Calculations on rock-salt HfN [Fm-3m] with PET-OMat-S (machine-learned potential) yield a heat of formation of -1.81 eV per atom. In the lab, HfN (Fm-3m) shows a formation enthalpy of -369 kJ/mol (cubic, 298 K).